First-principles data

GaAl2Li3O6 in C2/m, no. 12
functional: HSE06@PBE
theoretical bandgap: 7.04 eV

CuNi in P-6m2, no. 187
functional: DFT-r2SCAN
magnetization M: 0.12 Bohr magnetons per atom

Hf5CN4 in R-3m, no. 166, neutral hafnium vacancy (site 1 of 3), simulation box of 30 atoms
functional: DFT-r2SCAN
mean radial displacement of the defect's first coordination shell (positive outward): 0.117 Å
largest atomic shift in the host crystal: 0.125 Å

La4HfTi3O14 in R-3m
functional: MACE-MPA-0 (machine-learned potential)
mean atomic volume: 13.4 Å³ per atom

chalcopyrite AgGaS2 in I-42d, (110) surface, 4.1 Å film
functional: HSE06+D3(BJ)-ATM
ionisation energy: 7.01 eV

Ni3Fe2 in C2/m, no. 12
functional: DFT-PBEsol
magnetization M: 1.40 Bohr magnetons per atom
measured: Fe0.4Ni0.6 (alloy, Fm-3m): saturation moment per atom = 1.45 μB

Pt (platinum) in Fm-3m, no. 225
functional: MEAM (force field)
incompressibility: 289 GPa
measured: bulk modulus = 273 GPa (300 K, isothermal, Vinet equation-of-state fit to shock and static data)

Sn4Pd (001) surface in Ccce, no. 68, 6.4 Å thick
functional: DFT-PBEsol
electronic DOS in a window of about ±0.2 eV centered on the Fermi energy: 0.478 states/eV per atom

B20 AlPt (001) surface in P213, no. 198, 4.9 Å thick
functional: r2SCAN+rVV10
remark: doubtful: it includes the strain energy of another functional's geometry
specific surface energy: 1.77 J/m2

SnWS2Se2 in P3m1, no. 156
functional: DFT-PBE
electronic DOS in a window of about ±0.4 eV centered on the Fermi energy: 0.248 states/eV per atom

NaPd3O4 in Pm-3n, neutral Pd-on-Na antisite, 32-atom cell
functional: DFT-PBE
remark: doubtful
electronic DOS in a window of about ±0.4 eV centered on the Fermi energy: 0.548 states/eV per atom

HfTe2 (hafnium ditelluride) in P-3m1, no. 164, free-standing 2D crystal, 3-layer-thick film
functional: PBE+D3(BJ)
electronic DOS in a window of about ±0.2 eV centered on the Fermi energy: 0.280 states/eV per atom

MoTe4Br in P-1, sheet, 2 layers
functional: DFT (LDA)
theoretical minimum vertical band gap: 0.820 eV

AlGa3PAs3 (010) surface in Cm, no. 8, 6.0 Å thick
functional: DFT-PBEsol
ionisation energy: 5.19 eV

rock-salt BaTe in Fm-3m, (110) surface, 4.9 Å film
functional: SevenNet-0 (machine-learned potential)
specific surface energy: 0.32 J/m2

FeNi (100) surface in C2/m, no. 12, 4.1 Å thick
functional: DFT-PBE
electronic DOS in a window of about ±0.2 eV centered on the Fermi energy: 1.098 states/eV per atom
spin polarisation in the vicinity of the Fermi level: -69.10 %
maximum spin magnetic moment on a single atom: 2.775 μ_B

PtPd2 in P-3m1, Cu substituting for Pt, 1 in 9
functional: DFT-PBEsol
lattice parameter a: 2.740 Å
c: 6.711 Å
average of the 12 shortest interatomic distances from the doping site: 2.716 Å
ΔV_atom/V_atom: -0.773 %

NiRuSi2 (001) surface in P21, no. 4, 4.6 Å thick
functional: DFT (LDA)
theoretical bandgap: 0.00 eV

orthorhombic tridymite (silica) in C2221, no. 20, (110) face, 13.2 Å thick
functional: HSE06@PBE
ionisation energy: 7.88 eV
measured: SiO2 (amorphous): ionisation energy = 9.4 eV

AsN (arsenic nitride), free-standing 2D crystal
functional: DFT-HSE06
theoretical bandgap: 2.88 eV

Sc2GeSiO7 in Cm
functional: MACE-MPA-0 (machine-learned potential)
ΔEf: -3.02 eV atom⁻¹

cubic indium phosphide in F-43m, no. 216
functional: HSE06@PBE
theoretical minimum vertical band gap: 1.360 eV
measured: band gap = 1.35 eV (300 K)

Ga2SeS, sheet
functional: DFT-HSE06
theoretical largest gap near EF: 2.936 eV
theoretical energy gap between occupied and unoccupied states: 2.936 eV

NbHfC2 (11-20) surface in R-3m, no. 166, 8.0 Å thick
functional: DFT-PBE
⟨dNN⟩: 2.174 Å
slab thickness between the outermost nuclei: 6.362 Å
closest atom–atom distance: 2.086 Å